Simulation summary

crystal	symmetry	system	theory	¹³C hyperfine A-tensor eigenvalue closest to zero [MHz]	intermediate-magnitude principal value of the ¹³C hyperfine tensor [MHz]	largest-magnitude principal component of the carbon-13 HFC tensor [MHz]	core spin-polarisation contribution to the ¹³C Fermi contact term [MHz]
4H-silicon carbide	P6₃mc	Sc on the Si site complexed with Be on the Si site (Sc_Si–Be_Si), 4H polytype, charge 0, spin 1/2, on the quasi-cubic site of Si and the quasi-cubic site of Si, about C1 symmetry, nucleus: C with 1 C at 1.50 Å, 2 Si at 1.90 to 1.91 Å and 1 Be at 1.91 Å, with the most spin	HSE06	-5.67	-5.86	69.6	-28.1